{"formula": "HfSiN2O", "sg": "No. 9", "xc": "PBEsol", "arithmetic mean of the Voigt and Reuss shear moduli [GPa]": 51.78, "aggregate Young's modulus Y (VRH) [GPa]": 138.2, "Voigt-Reuss-Hill Poisson ratio ν_VRH": 0.334, "polycrystalline P-wave velocity [km/s]": 6.143, "speed of sound (shear waves, polycrystal) [km/s]": 3.066}
{"formula": "MgCd2Se3", "sg": "No. 4", "case": "under uniaxial strain of -1% in the [010] direction", "xc": "mBJ", "calculated direct band gap [eV]": 2.521}